Computed values

HfTaCN [R3m] by r²SCAN → cell length a 3.178 angstrom, unit-cell edge length c 15.66 angstrom
wurtzite HgTe [P63mc], (10-10) surface, 15.9 Å film by PBEsol+D3(BJ) → IP 4.90 eV; vs experiment: HgTe (F-43m): ionisation energy = 5.5 eV (photoelectric threshold)
natrotantite (Na₂Ta₄O₁₁) by r²SCAN → enthalpy of formation -3.02 eV atom⁻¹
Y₂O₃(0001) surface [R-3c], 10.0 Å film by GGA-PBEsol → IP 3.60 eV
HfZrO₄ [Pc], V_O⁰ defect (site 1 of 4), 24-atom cell, from the pure elements by GGA-PBEsol → energy of formation 6.45 eV
HfNbS₄, freestanding sheet, under +1% of biaxial strain in its plane by GGA-PBEsol → cell length a 3.471 angstrom, lattice parameter b 6.048 angstrom, z_max − z_min of the atomic positions 2.996 angstrom
Hf2SSe2Te [Pm] by PBE+D3(BJ) (remark: doubtful) → DOS within ~0.2 eV of EF 0.098 states/eV per atom
NbVO₅(010) surface [Cm], 9.3 Å film by SCAN → calculated minimum vertical band gap 2.140 eV
NbGe₂ [P3₂12], Ge_Nb⁰ defect, 27-atom cell, Ge-rich by r²SCAN (remark: doubtful: it includes the strain energy of another functional's geometry) → energy of formation 3.00 eV
4H-Ge, V_Ge⁰ defect (site 1 of 2), under -3% of biaxial strain in the (0001) plane, 32-atom cell by GGA-PBE → average outward breathing displacement of the defect's nearest neighbours -0.430 angstrom, maximum host-atom displacement 0.438 angstrom
C54 TiSi₂(001) surface [Fddd], 6.3 Å film by GGA-PBEsol → DOS within ~0.2 eV of EF 0.849 states/eV per atom
Zn₄S₃Te [Amm2] by GGA-PBE → cell length a 3.990 angstrom, lattice parameter b 7.980 angstrom, unit-cell edge length c 11.26 angstrom, mass density 4.496 g/cc, avg. NN distance rNN 2.399 angstrom, avg. distance from Zn to its 4 NNs 2.445 angstrom
matlockite-type BaFCl(100) surface, 4.4 Å film by GGA-PBE → avg. NN distance rNN 2.736 angstrom, slab thickness between the outermost nuclei 3.036 angstrom, minimum interatomic distance 2.578 angstrom
HfSiC2 [P63mc], (11-20) surface, 5.0 Å film by PET-MAD-S 1.6 (machine-learned potential) → surface energy per unit area 1.83 J/m2
TlAlSSe(11-20) surface [R3m], 3.7 Å film by GGA-PBEsol → calculated VBM–CBM gap 1.71 eV
AcH₂(111) surface [Fm-3m], 6.7 Å film by r²SCAN → slab thickness between the outermost nuclei 5.140 angstrom, minimum interatomic distance 2.457 angstrom